{"formula": "CuIrPt2Ni4Al8", "sg": "No. 12", "xc": "mBEEF", "density of states within about 0.4 eV of the Fermi level [states/eV per atom]": 0.395}
{"formula": "AgCuTl2Cl6", "sg": "No. 139", "case": "neutral vacant Cl site (site 2 of 2), 30-atom cell", "xc": "HSE06", "density of states within about 0.4 eV of the Fermi level [states/eV per atom]": 0.209}
{"formula": "RhAgTe4", "sg": "No. 10", "case": "Cu substituting for Ag, 1 in 4", "xc": "HISS", "density of states within about 0.4 eV of the Fermi level [states/eV per atom]": 0.229}
{"formula": "V3Co", "sg": "Pm-3n", "case": "As substituting for V, 1 in 24", "xc": "HSE06", "density of states within about 0.4 eV of the Fermi level [states/eV per atom]": 0.548}
{"formula": "Hf6GaSb2", "sg": "No. 189", "xc": "BEEF-vdW", "density of states within about 0.4 eV of the Fermi level [states/eV per atom]": 0.410}
{"formula": "Hf3ZrTi4Al6", "sg": "Imm2", "xc": "r²SCAN", "density of states within about 0.4 eV of the Fermi level [states/eV per atom]": 0.563, "energy of mixing from Hf2Ti2Al3 and Zr2Ti2Al3 in the P6/mmm structure [meV/atom]": 0.532}
{"formula": "Sc3Cu3SiGe2", "sg": "P31m", "case": "Pt substituting for Cu, 1 in 9", "xc": "HSE06", "density of states within about 0.4 eV of the Fermi level [states/eV per atom]": 0.191}
{"formula": "HfWRuC", "sg": "No. 187", "case": "Re substituting for W, 1 in 8", "xc": "r²SCAN", "density of states within about 0.4 eV of the Fermi level [states/eV per atom]": 0.511}
{"formula": "AuGeAs2", "sg": "No. 122", "xc": "r²SCAN", "density of states within about 0.4 eV of the Fermi level [states/eV per atom]": 0.403}
{"formula": "Sr2CaInN", "sg": "P4/mmm", "case": "Hf substituting for Sr, 1 in 12", "xc": "HSE06", "density of states within about 0.4 eV of the Fermi level [states/eV per atom]": 0.512}
{"formula": "Cu2HgSnSe3Te", "sg": "No. 8", "case": "neutral vacant Se site (site 2 of 2), 32-atom cell", "xc": "GGA-PBEsol", "density of states within about 0.4 eV of the Fermi level [states/eV per atom]": 0.156}
{"formula": "α-Ti", "case": "Co at a substitutional site, 1 in 36", "xc": "BEEF-vdW", "density of states within about 0.4 eV of the Fermi level [states/eV per atom]": 1.389}
{"formula": "Rh5Pt", "sg": "No. 189", "case": "neutral Rh-on-Pt antisite, 36-atom cell", "xc": "r²SCAN", "density of states within about 0.4 eV of the Fermi level [states/eV per atom]": 1.688}
{"formula": "La4SnPTe2", "sg": "No. 10", "case": "neutral vacant La site (next to 2 P, 1 Sn and 3 Te), 32-atom cell", "xc": "vdW-DF-cx", "density of states within about 0.4 eV of the Fermi level [states/eV per atom]": 0.308}
{"formula": "MoW2Ge3Si3", "sg": "No. 38", "xc": "r2SCAN+rVV10", "density of states within about 0.4 eV of the Fermi level [states/eV per atom]": 0.147, "energy of mixing from WGeSi and MoGeSi in the Fmm2 structure [meV/atom]": -1.530}
{"formula": "WRu2", "sg": "C2/c", "xc": "r²SCAN", "density of states within about 0.4 eV of the Fermi level [states/eV per atom]": 0.758}